- MgCdTe2 (R3m), (11-20) surface, 13.9 Å film: r2SCAN+rVV10 E_vac − E_VBM 5.86 eV
- rock-salt ScN (Fm-3m), (110) surface, 8.0 Å film: r2SCAN E_vac − E_VBM 3.17 eV
- (100)-oriented Cu3In2AlO6 surface (C2/m), film thickness 15.2 Å: r2SCAN+rVV10 E_vac − E_VBM 5.02 eV
- 2H beta-GaSe, atomically thin sheet, 4 monolayers: r2SCAN+D3(BJ) E_vac − E_VBM 5.49 eV [experiment: GaSe (phase not stated): ionisation energy 5.4 eV]
- Sn2Ge2C (Cm), (010) surface, 7.9 Å film: PBE E_vac − E_VBM 4.32 eV
- (110)-oriented zinc-blende AlP surface (F-43m), film thickness 7.8 Å: HSEsol E_vac − E_VBM 6.29 eV
- In2AlP3 (Imm2), (010) surface, 6.1 Å film: HSE06@PBE E_vac − E_VBM 5.66 eV
- Sr3P4 (Fdd2), (010) surface, 12.9 Å film: PBEsol E_vac − E_VBM 3.32 eV